{"compound": "AgPaF6", "space_group": "P42/m", "method": "r2SCAN meta-GGA", "ΔEf [eV atom⁻¹]": -3.37}
{"compound": "LiPt2AlO6", "space_group": "R3", "method": "r2SCAN+rVV10", "ΔEf [eV atom⁻¹]": -1.52}
{"compound": "SrEuZr2O6", "space_group": "R32", "method": "r2SCAN+rVV10", "ΔEf [eV atom⁻¹]": -3.63}
{"compound": "Mn2Be3Ga", "space_group": "R-3m", "method": "r2SCAN meta-GGA", "ΔEf [eV atom⁻¹]": -0.17}
{"compound": "Cs6HgBiF2", "space_group": "Fm-3m", "method": "DFT (PBEsol)", "ΔEf [eV atom⁻¹]": -1.21}
{"compound": "CuNb4C2S4", "space_group": "P3m1", "method": "r2SCAN+rVV10", "ΔEf [eV atom⁻¹]": -0.95}
{"compound": "Rb2CO3", "space_group": "P21/c", "method": "r2SCAN meta-GGA", "ΔEf [eV atom⁻¹]": -1.89, "experimental value": "formation enthalpy = -269.6 kcal/mol (298 K)"}
{"compound": "CaGd2BeO5", "space_group": "I4/mcm", "method": "DFT (PBE)", "ΔEf [eV atom⁻¹]": -3.10}
{"compound": "V2Cr2AlC3", "space_group": "P63/mmc", "method": "r2SCAN meta-GGA", "ΔEf [eV atom⁻¹]": -0.37}
{"compound": "Gd2MgZn", "space_group": "Fm-3m", "method": "DFT (PBE)", "ΔEf [eV atom⁻¹]": -0.19}
{"compound": "KHf2O3N", "space_group": "Cmcm", "method": "DFT (PBE)", "ΔEf [eV atom⁻¹]": -2.58}
{"compound": "Bi2CoHfO6", "space_group": "P21/c", "method": "r2SCAN+U", "ΔEf [eV atom⁻¹]": -2.05}